Simulation summary

Compound  Symmetry  Method  Result
Tb₆RhBr₁₀  No. 2  r2SCAN+rVV10  ⟨q_Bader⟩(Tb) 1.70 e; ⟨q_Bader⟩(Rh) -2.78 e; ⟨q_Bader⟩(Br) -0.74 e
Hf₂CuZn  No. 38  r2SCAN meta-GGA  ⟨q_Bader⟩(Hf) 1.20 e; ⟨q_Bader⟩(Cu) -1.27 e; ⟨q_Bader⟩(Zn) -1.14 e
ScCoSi₃  No. 65  r2SCAN meta-GGA  ⟨q_Bader⟩(Sc) 1.60 e; ⟨q_Bader⟩(Co) -1.33 e; ⟨q_Bader⟩(Si) -0.09 e
Cu₃Zn₂Ga  No. 65  r2SCAN meta-GGA  ⟨q_Bader⟩(Cu) -0.18 e; ⟨q_Bader⟩(Zn) 0.19 e; ⟨q_Bader⟩(Ga) 0.15 e
Rb-struvite (RbMgPO₄·6H₂O)  -  r2SCAN+rVV10  ⟨q_Bader⟩(Rb) 0.90 e; ⟨q_Bader⟩(Mg) 1.78 e; ⟨q_Bader⟩(H) 0.64 e; ⟨q_Bader⟩(P) 3.86 e; ⟨q_Bader⟩(O) -1.43 e
AuIn₅Te₈  No. 5  r2SCAN+rVV10  ⟨q_Bader⟩(Au) -0.27 e; ⟨q_Bader⟩(In) 0.79 e; ⟨q_Bader⟩(Te) -0.46 e
Na₂Cu₂TiSe₄  No. 12  r2SCAN meta-GGA  ⟨q_Bader⟩(Na) 0.87 e; ⟨q_Bader⟩(Cu) 0.35 e; ⟨q_Bader⟩(Ti) 1.72 e; ⟨q_Bader⟩(Se) -1.04 e
La₂ZnIn₃  No. 8  r2SCAN meta-GGA  ⟨q_Bader⟩(La) 1.29 e; ⟨q_Bader⟩(Zn) -0.46 e; ⟨q_Bader⟩(In) -0.71 e
Mg₆PtGa₂  No. 189  r2SCAN meta-GGA  ⟨q_Bader⟩(Mg) 1.48 e; ⟨q_Bader⟩(Pt) -3.83 e; ⟨q_Bader⟩(Ga) -2.53 e
MgRh₄Sn₆  No. 121  r2SCAN meta-GGA  ⟨q_Bader⟩(Mg) 1.57 e; ⟨q_Bader⟩(Rh) -1.00 e; ⟨q_Bader⟩(Sn) 0.41 e
K₃NpO₂F₅  No. 88  r2SCAN+U  ⟨q_Bader⟩(K) 0.90 e; ⟨q_Bader⟩(Np) 3.04 e; ⟨q_Bader⟩(O) -0.92 e; ⟨q_Bader⟩(F) -0.78 e
ScZnSn2  P4/mmm  r2SCAN meta-GGA  ⟨q_Bader⟩(Sc) 1.42 e; ⟨q_Bader⟩(Zn) -0.20 e; ⟨q_Bader⟩(Sn) -0.61 e
CaCm₂H₈  No. 71  r2SCAN meta-GGA  ⟨q_Bader⟩(Ca) 1.49 e; ⟨q_Bader⟩(Cm) 1.75 e; ⟨q_Bader⟩(H) -0.62 e
Sc2Zn2Ga  Cmmm  r2SCAN meta-GGA  ⟨q_Bader⟩(Sc) 1.43 e; ⟨q_Bader⟩(Zn) -0.82 e; ⟨q_Bader⟩(Ga) -1.23 e
Ca₄MgAl₂Si₃O₁₄  No. 1  r2SCAN meta-GGA  ⟨q_Bader⟩(Ca) 1.65 e; ⟨q_Bader⟩(Mg) 1.75 e; ⟨q_Bader⟩(Al) 2.56 e; ⟨q_Bader⟩(Si) 3.30 e; ⟨q_Bader⟩(O) -1.67 e
La3Ni2Pd2Si4  Immm  r2SCAN meta-GGA  ⟨q_Bader⟩(La) 1.53 e; ⟨q_Bader⟩(Ni) -0.75 e; ⟨q_Bader⟩(Pd) -0.76 e; ⟨q_Bader⟩(Si) -0.39 e
Cs₃KZn₂Cl₈  No. 164  r2SCAN+rVV10  ⟨q_Bader⟩(Cs) 0.89 e; ⟨q_Bader⟩(K) 0.84 e; ⟨q_Bader⟩(Zn) 1.17 e; ⟨q_Bader⟩(Cl) -0.73 e
hexagonal YFeO₃  No. 194  r2SCAN+U  ⟨q_Bader⟩(Y) 2.25 e; ⟨q_Bader⟩(Fe) 1.87 e; ⟨q_Bader⟩(O) -1.37 e
Y₂GeO₄(CO₃)  No. 2  r2SCAN meta-GGA  ⟨q_Bader⟩(Y) 2.32 e; ⟨q_Bader⟩(Ge) 2.45 e; ⟨q_Bader⟩(C) 2.39 e; ⟨q_Bader⟩(O) -1.35 e
Y3Zr3IrTe2  P-62m  r2SCAN meta-GGA  ⟨q_Bader⟩(Y) 1.40 e; ⟨q_Bader⟩(Zr) 0.80 e; ⟨q_Bader⟩(Ir) -3.09 e; ⟨q_Bader⟩(Te) -1.76 e
HfTa₂Fe₃  No. 123  r2SCAN meta-GGA  ⟨q_Bader⟩(Hf) 1.25 e; ⟨q_Bader⟩(Ta) 0.82 e; ⟨q_Bader⟩(Fe) -0.96 e
CaBi₂Se₄  No. 166  r2SCAN+rVV10  ⟨q_Bader⟩(Ca) 1.48 e; ⟨q_Bader⟩(Bi) 1.14 e; ⟨q_Bader⟩(Se) -0.94 e
Ba₂RhCuSb₂  No. 187  r2SCAN+rVV10  ⟨q_Bader⟩(Ba) 1.29 e; ⟨q_Bader⟩(Rh) -0.87 e; ⟨q_Bader⟩(Cu) -0.24 e; ⟨q_Bader⟩(Sb) -0.73 e
La₂Mg₄IrAg  No. 38  r2SCAN meta-GGA  ⟨q_Bader⟩(La) 1.17 e; ⟨q_Bader⟩(Mg) 0.98 e; ⟨q_Bader⟩(Ir) -3.65 e; ⟨q_Bader⟩(Ag) -2.60 e